First-principles data

perovskite BaTiO3 with 1 K for Ba and 1 Ta for Ti in 8 formula units, one quasi-random cell, stress-free, space group Cm, pseudocubic axes a ≤ b ≤ c, single domain at 0 K and fixed strain by DFT (PBEsol) (remark: the same calculation in r2SCAN+rVV10 missed its lab check; the cell is polar, so this may be a frozen ferroelectric's response) => smallest eigenvalue of the static dielectric tensor 39.3, median eigenvalue of the static permittivity tensor εs 61.8, static dielectric constant εs (largest principal component) 64.4
perovskite compound GdScO3, monodomain P21/c phase under (111) epitaxial strain of -2%, referred to pseudocubic axes a ≤ b ≤ c, fixed-strain response at 0 K by DFT (PBEsol) (remark: not checked against measurements) => smallest eigenvalue of the static dielectric tensor 21.7, median eigenvalue of the static permittivity tensor εs 26.6, static dielectric constant εs (largest principal component) 28.1
rutile TiO2 with 3 Ta for Ti and 1 Li for Ti in 16 formula units, lowest arrangement found, stress-free, space group Cm, the ideal rutile cell's axes a ≤ b, single domain at 0 K and fixed strain by DFT (PBEsol) (remark: the same calculation in r2SCAN+rVV10 missed its lab check; the rutile cell can't hold a distortion that may lower it; functionals disagree on how polar it is; the cell is polar, so this may be a frozen ferroelectric's response; undoped rutile TiO2 comes out much too soft) => smallest eigenvalue of the static dielectric tensor 148, median eigenvalue of the static permittivity tensor εs 206, static dielectric constant εs (largest principal component) 310
perovskite-type BaTiO3 incorporating 1 Al on the Ti sublattice and 1 H in the interstices per 8 formula units, lowest-energy config. found, stress = 0, SG P1, pseudocubic a ≤ b ≤ c, single domain, 0 K, const. strain by r2SCAN+rVV10 with PBEsol's Born charges and ε∞ (remark: this method missed its lab check; the cell is polar, so this may be a frozen ferroelectric's response) => smallest eigenvalue of the static dielectric tensor 31.2, median eigenvalue of the static permittivity tensor εs 53.9, static dielectric constant εs (largest principal component) 220
(111)-stacked superlattice of SrO and BaO, both in the sodium chloride structure, alternating 3 and 1 cation layers, zero-stress cell, space group R-3m, pseudocubic axes a ≤ b ≤ c, single domain, 0 K, constant strain by DFT (LDA) (remark: not checked against measurements) => smallest eigenvalue of the static dielectric tensor 24.0, median eigenvalue of the static permittivity tensor εs 26.2, static dielectric constant εs (largest principal component) 26.2
perovskite BaTiO3 with 2 Ca for Ba and 2 Hf for Ti in 8 formula units, one quasi-random cell, stress-free, space group Cm, pseudocubic axes a ≤ b ≤ c, single domain at 0 K and fixed strain by DFT (LDA) (remark: the same calculation in r2SCAN+rVV10 missed its lab check; functionals disagree over twofold along one direction; the cell is polar, so this may be a frozen ferroelectric's response) => smallest eigenvalue of the static dielectric tensor 25.2, median eigenvalue of the static permittivity tensor εs 137, static dielectric constant εs (largest principal component) 142